Calculated properties

Q: What does revTPSS give for monoclinic Na2CaHfTe4 in P2/m?
A: The directionally averaged hole effective mass (harmonic mean) is 0.281 m_0.

Task: estimate the TASK result for orthorhombic MgInNO in Pmc21.
Answer: calculated band gap E_g 1.69 eV

Task: estimate the LDA result for 1T-NbTe2 in P-3m1 (-1.5% [1-100] uniaxial strain, lateral dimensions fixed).
Answer: N(E) within ~0.2 eV of E_F 0.682 states/eV per atom and mean Fermi velocity ⟨v_F⟩ 4.339 10⁵ m/s

Q: What does r2SCAN give for monoclinic GaB3As3Sb in Cm?
A: The mean atomic volume is 16.9 Å³/atom.

Q: What does r2SCAN give for monoclinic K2NaRbAg2Bi2 in Pm?
A: The electron band mass is 0.19 m_0.

Q: What does PET-OMat-S (machine-learned potential) give for orthorhombic Ti6Mn3TlSn2 in Cmmm?
A: The G_Hill is 26.27 GPa, the Hill-averaged Young's modulus is 72.46 GPa, the Poisson's ratio ν_H in the Hill approximation is 0.379, the v_L (polycrystal) is 4.260 km/s, the shear sound speed (polycrystalline) is 1.880 km/s and the Debye temperature from elastic constants is 247.5 K.

Task: estimate the PBEsol result for tetragonal MnAl in P4/mmm (remark: without LO-TO splitting).
Answer: ω_max(Γ) 351 cm^-1

Q: What does PBEsol give for In3Se2S2 in C2/m?
A: The mean atomic volume is 23.3 Å³/atom.